{"formula": "elementary step HCOOH* → HCOO* + H* on CH2CHCH2-covered Ru(0001) with 2.9 preadsorbed CH2CHCH2 per nm²", "case": "periodic surface cell of 1.02 square nanometres", "xc": "harmonic transition-state theory on optB88-vdW//rev-vdW-DF2", "remark": "the same calculation in rev-vdW-DF2 missed its lab check on clean surfaces' barriers", "log10 of the backward rate constant in site⁻¹ s⁻¹ at 300 °C and unit coverages": 2.2}